Computed values

* ScZr2AlN (P4/mmm): r2SCAN permittivity at 633 nm (ε1) 14, permittivity at 633 nm (ε2) 16
* AgIn (C2/m): r2SCAN permittivity at 633 nm (ε1) -23, permittivity at 633 nm (ε2) 21
* Ac4NiRhBr2 (P2/m): r²SCAN+rVV10 permittivity at 633 nm (ε1) 1.8, permittivity at 633 nm (ε2) 7.1
* Cr4ZnGeC2 (P-6m2): r2SCAN permittivity at 633 nm (ε1) -0.89, permittivity at 633 nm (ε2) 18
* Pd5Te (Cmmm): r2SCAN permittivity at 633 nm (ε1) -9.2, permittivity at 633 nm (ε2) 23
* Zr2CuGa2 (P4/mbm): r2SCAN permittivity at 633 nm (ε1) 2.0, permittivity at 633 nm (ε2) 23
* NbWCo (Fddd): r2SCAN permittivity at 633 nm (ε1) 3.0, permittivity at 633 nm (ε2) 31
* Y3PdAl2 (P4/mmm): r2SCAN permittivity at 633 nm (ε1) -0.70, permittivity at 633 nm (ε2) 24